| crystal | case | theory | remark | result |
|---|---|---|---|---|
| amorphous oxide with a metal composition of In:Ga:Zn = 2:1:3 | O atom (bonded to 1 In and 3 Zn at 1.90 to 2.19 Å), defect-free quenched configuration #5 | HSE06 on r2SCAN geometries | such values missed their lab check; a learned potential made the glass | ¹⁷O C_Q 3.93 MHz |
| amorphous oxide of In and Ga in the atomic ratio 3:1 | O atom (bonded to 4 In; 3.30 Å from the defect) at an O vacancy (charge 0; the missing O was bonded to 3 In and 1 Ga; nearest metals In at 1.5 Å, In at 2.4 Å, Ga at 2.5 Å, In at 2.6 Å and In at 2.8 Å) | DFT (r2SCAN) | such values missed their lab check; a learned potential made the glass; it may ionize in a larger cell; includes a lasting rearrangement of the glass | ¹⁷O C_Q 1.51 MHz; electric field gradient asymmetry parameter 0.84 |
| amorphous In-Ga oxide (In:Ga = 1:1) | O atom (bonded to 1 In and 2 Ga at 1.87 to 2.14 Å), defect-free, quenched sample 6 | HSE06 on r2SCAN geometries | such values missed their lab check; a learned potential made the glass | ¹⁷O C_Q 6.18 MHz |
| amorphous oxide with a metal composition of In:Ga:Zn = 2:3:1 | O atom (bonded to 2 In and 1 Ga; 3.11 Å from the defect) at interstitial H (charge -1; as H on metal; nearest metals In at 1.9 Å, In at 1.9 Å, In at 2.8 Å, Ga at 3.0 Å and Ga at 3.1 Å) | DFT (r2SCAN) | such values missed their lab check; a learned potential made the glass; usually not the lowest form at this charge; includes a lasting rearrangement of the glass | ¹⁷O C_Q 5.09 MHz; electric field gradient asymmetry parameter 0.43 |
| amorphous oxide of In and Ga in the atomic ratio 2:1 | O atom (bonded to 3 In and 1 Ga; 2.86 Å from the defect) at an O vacancy holding two H (charge +2; as one H on metal and a hydroxyl; the missing O was bonded to 2 In and 2 Ga; nearest metals Ga at 1.9 Å, In at 2.2 Å, In at 2.3 Å, Ga at 3.3 Å and Ga at 3.5 Å) | HSE06 on r2SCAN geometries | such values missed their lab check; a learned potential made the glass | ¹⁷O C_Q -3.44 MHz |
| amorphous oxide with a metal composition of In:Ga:Zn = 3:2:1 | O atom (bonded to 2 In and 2 Ga; 3.88 Å from the defect) at interstitial H (charge +1; as a hydroxyl; nearest metals Ga at 2.4 Å, In at 2.5 Å, In at 2.8 Å, In at 2.9 Å and In at 3.0 Å) | HSE06 on r2SCAN geometries | such values missed their lab check; a learned potential made the glass | ¹⁷O C_Q 1.96 MHz |
| amorphous oxide with a metal composition of In:Ga:Zn = 10:1:1 | O atom (bonded to 4 In at 2.07 to 2.30 Å), defect-free quenched configuration #5 | HSE06 on r2SCAN geometries | such values missed their lab check; a learned potential made the glass | ¹⁷O C_Q -2.77 MHz |
| amorphous oxide of Ga and Zn in the atomic ratio 2:1 | O atom (bonded to 2 Ga and 1 Zn; 3.13 Å from the defect) at interstitial H (charge +1; as a hydroxyl; nearest metals Ga at 2.3 Å, Zn at 2.6 Å, Zn at 2.6 Å, Ga at 3.1 Å and Zn at 3.1 Å) | DFT (r2SCAN) | such values missed their lab check; a learned potential made the glass | ¹⁷O C_Q 3.70 MHz; electric field gradient asymmetry parameter 0.84 |
| amorphous Ga-Zn oxide (Ga:Zn = 1:2) | O atom (bonded to 1 Ga and 3 Zn; 2.56 Å from the defect) at an O vacancy holding two H (charge +2; as one H on metal and a hydroxyl; the missing O was bonded to 1 Ga and 3 Zn; nearest metals Ga at 1.7 Å, Zn at 2.3 Å, Zn at 2.8 Å, Zn at 3.0 Å and Zn at 3.4 Å) | DFT (r2SCAN) | such values missed their lab check; a learned potential made the glass | ¹⁷O C_Q -2.57 MHz; electric field gradient asymmetry parameter 0.40 |
| amorphous oxide of In and Zn in the atomic ratio 1:2 | O atom (bonded to 3 In and 2 Zn; 3.73 Å from the defect) at interstitial H (charge +1; as a hydroxyl; nearest metals Zn at 2.3 Å, In at 2.7 Å, Zn at 2.8 Å, In at 2.9 Å and Zn at 3.0 Å) | HSE06 on r2SCAN geometries | such values missed their lab check; a learned potential made the glass; includes a lasting rearrangement of the glass | ¹⁷O C_Q 2.38 MHz |
| amorphous In-Ga oxide (In:Ga = 1:2) | O atom (bonded to 2 In and 1 Ga; 3.99 Å from the defect) at an O vacancy (charge +2; the missing O was bonded to 2 In and 1 Ga; nearest metals Ga at 2.0 Å, In at 2.1 Å, In at 2.5 Å, In at 3.0 Å and In at 3.2 Å) | HSE06 on r2SCAN geometries | such values missed their lab check; a learned potential made the glass | ¹⁷O C_Q 5.25 MHz |
| amorphous oxide of Ga and Zn in the atomic ratio 1:1 | O atom (bonded to 2 Ga and 1 Zn; to 2 Ga and 2 Zn without the defect; 2.52 Å from the defect) at interstitial H (charge -1; as H on metal; nearest metals Zn at 1.6 Å, Zn at 2.2 Å, Zn at 2.4 Å, Zn at 2.8 Å and Ga at 2.8 Å) | LAK on r2SCAN geometries | such values missed their lab check; a learned potential made the glass; usually not the lowest form at this charge; includes a lasting rearrangement of the glass | ¹⁷O C_Q 5.30 MHz |